SevenNet-l3i5+D3(BJ) (machine-learned potential) run on Ga₂SeS (P6₃mc), [11̄00] axis strained uniaxially by +2% finished: energy relative to the unstrained cell = 2.048 meV/atom, uniaxial stress, positive in tension = 1.419 GPa